At the LDA level, SnS2 (I4/mcm) shows an energy of formation of -0.32 eV/atom. Measurements on SnS2 (P-3m1) find a formation enthalpy of -40 kcal/mol (298 K).

At the TM level, In3As2S (P-3m1) shows an energy of formation of -0.27 eV/atom.

At the PET-OMat-S+D3(BJ) (machine-learned potential) level, LuAlBr6 (C2) shows an energy of formation of -1.76 eV/atom.

According to PBEsol, Ca4ZnCd3Si4 (Imm2) has an energy of formation of -0.39 eV/atom.

At the PBEsol level, Ta2NbN3 (P-62c) shows an energy of formation of -1.34 eV/atom.

According to HSE06, InGa3AlAs2Sb3 (Cm) has an energy of formation of -0.31 eV/atom.

According to WC, AgAlSnS4 (I-4) (remark: doubtful: it includes the strain energy of another functional's geometry) has an energy of formation of -0.58 eV/atom.

At the HSE06 level, Ti2MoPt (Fm-3m) shows an energy of formation of -0.75 eV/atom.

According to PET-OMat-S (machine-learned potential), BaTa2P2 (I4/mmm) has an energy of formation of -0.77 eV/atom.

At the PBEsol level, ZnPbSn2P3Sb (P1) shows an energy of formation of 0.05 eV/atom.

According to PBEsol, TaNbTi (Imma) has an energy of formation of 0.13 eV/atom.

According to r2SCAN, Rb4Br3I (Cmmm) has an energy of formation of -2.02 eV/atom.

According to OFR2, ScPd4AlGa2 (P4/mmm) has an energy of formation of -0.77 eV/atom.

At the PBEsol level, MgTiRhAl (F-43m) shows an energy of formation of -0.55 eV/atom.

At the LDA level, CdGa4Bi4Se (R3m) (remark: doubtful: it includes the strain energy of another functional's geometry) shows an energy of formation of -0.04 eV/atom.

According to optB88-vdW, LaPdAg2 (R3m) has an energy of formation of -0.42 eV/atom.